[LDA] MgBiO₃ [R-3], (11-20) slab, 11.1 Å film: ionization potential (IP) = 6.25 eV
[PBEsol] LuNbO₄ (lutetium niobate) [C2/m], (001) slab, 13.5 Å film: ionization potential (IP) = 7.41 eV